Simulation summary

alpha-Al2O3 in R-3c, Cl on O's site next to Mg on Al's site, charge +1, spin 1/2, about C1 symmetry, nucleus: Mg with 4 O at 1.86 to 2.22 Å and 1 Cl at 2.32 Å, part of the defect, 2.62 Å from the atom with the most spin
functional: PBEsol on HSE06 geometries
remark: this charge is never the stable one; the isotropic part lacks core polarization
²⁵Mg Fermi contact term a_iso: 0.60 MHz
axial component b of the ²⁵Mg hyperfine tensor (A∥ = A_iso + 2b): -0.15 MHz

Ru2Al3 in I4/mmm, no. 139, Si diffusing by the vacancy mechanism, on the Al sublattice, in a pair with one Al vacancy
functional: PBEsol on r2SCAN geometries
remark: not checked against measurements; activation energies built on it missed their lab check
Em in the (001) plane: 1.28 eV
upper bound on the 3D migration barrier: 3.47 eV
highest saddle-point energy for solute jumps, relative to the most stable solute–vacancy pair: 1.28 eV

the reaction MoH2Cp2* → MoHCp2* + H* on Mo(110)
functional: harmonic transition-state theory on optB88-vdW//rev-vdW-DF2
remark: the same calculation in rev-vdW-DF2 missed its lab check on barriers; an adsorbate's ring lies on the surface, and has nearly left its metal; it probably has a faster way to split
decadic logarithm of the forward rate coefficient in s⁻¹ at 200 °C: 12.0
decadic logarithm of the forward rate coefficient in s⁻¹ at 300 °C: 12.2
decadic logarithm of the forward rate coefficient in s⁻¹ at 400 °C: 12.4
log10 of the reverse reaction rate per site in s⁻¹ at unit coverages and 300 °C: 10.3

A-lanthana, H_i–Hf_La complex, charge -1, spin 1/2, about Cs symmetry, nucleus: La with 7 O at 2.32 to 2.79 Å, 3.86 Å from the atom with the most spin, mean of 2 alike
functional: DFT-HSE06
remark: hardly checked against measurements for such a metal; a lower, rearranged state exists; the cell is far too small for this state; the orbital term is left out, and may be large; the isotropic part lacks core polarization
eigenvalue of the ¹³⁹La hyperfine interaction tensor with the smallest absolute value: 20.4 MHz
middle eigenvalue of the ¹³⁹La hyperfine interaction tensor (ordered by absolute value): 21.5 MHz
largest-magnitude principal value of the ¹³⁹La hyperfine tensor: 21.7 MHz

perovskite KNbO3, (110) film at +2% biaxial strain, space group Cm, pseudocubic axes a ≤ b
functional: DFT (LDA)
remark: the same calculation in PBEsol on the r2SCAN+rVV10 structure missed its lab check; functionals give different space groups; one mode may be slightly unstable
electronic dielectric constant along a: 5.80
clamped-ion permittivity along the b axis: 5.80
high-frequency dielectric constant along c: 5.24

zinc-blende gallium(III) arsenide in F-43m, no. 216, Pd interstitial migration, path: the lowest for long-range travel, charge 0
functional: DFT-r2SCAN
remark: a rival form or path lies close; an unconfirmed saddle; this method missed its lab check
lowest principal component of the activation elastic dipole tensor, transition state minus the orientation average of the ground state (positive if the crystal expands): -3.6 eV
middle principal value of the elastic dipole difference between the transition state and the orientational average of the ground state, positive for expansion: -1.9 eV
largest principal value of the saddle-point elastic dipole tensor relative to the orientationally averaged ground-state dipole tensor (positive for lattice expansion): -0.8 eV

the reaction Rh(CH2CHCH2)(CO)2* → Rh(CO)2* + CH2CHCH2* on Rh(111) precovered with 6.0 NH per nm², 1.01 nm² cell
functional: optB88-vdW//rev-vdW-DF2
remark: the same calculation in rev-vdW-DF2 missed its lab check on clean surfaces' barriers; the barrier may be too high, as the path starts above the reactants' lowest state; the layer rearranges into a higher form than its reference, and a lower one may exist; DFT didn't follow the whole path
saddle-point energy with respect to the gaseous reactant: -1.06 eV
change in transition-state energy from the clean surface, with both energies relative to the gas: 1.58 eV

amorphous In-Ga-Zn oxide (In:Ga:Zn = 1:2:1), O atom (bonded to 1 In and 2 Ga; 3.14 Å from the defect) at an O vacancy (charge 0; the missing O was bonded to 1 In, 1 Ga and 1 Zn; nearest metals Ga at 1.7 Å, In at 1.8 Å, Zn at 1.9 Å, Ga at 3.7 Å and In at 4.0 Å)
functional: HSE06 on r2SCAN geometries
remark: such values missed their lab check; a learned potential made the glass
C_Q(¹⁷O): 5.09 MHz

OsAl in Pm-3m, no. 221, point defect Mo_Os
functional: optB86b-vdW on r2SCAN geometries
remark: not checked against measurements
heat of solution of molybdenum (references: bulk Mo and bulk Os): 0.81 eV

Cs adatom on free-standing 1L 1H-WSe2 with a V_W + 3V_Se defect complex of adjacent sites, cut from the upper face, where the adatom comes to rest from above, 2D periodic sheet model with 77 atoms
functional: HSE06+rVV10 on r2SCAN+rVV10 geometries
highest occupied level relative to vacuum on the atom side: -4.39 eV
absolute LUMO level on the vacuum scale, atom side: -3.62 eV

ZrB2 (zirconium diboride) in P6/mmm, no. 191, point defect Bi_Zr
functional: optB86b-vdW on r2SCAN geometries
remark: not checked against measurements; may not be converged with the cell's size
heat of solution of bismuth (references: bulk Bi and bulk Zr): 8.08 eV

the gas-phase oxidative addition Co(CO)3 + HBr → CoHBr(CO)3
functional: r2SCAN-D4//ωB97X-D3(BJ)
remark: the same calculation in ωB97M-V missed its lab check on transition metals' reaction enthalpies; the path may end in a higher isomer of the product
ΔHr(T = 298 K): -83.9 kJ mol⁻¹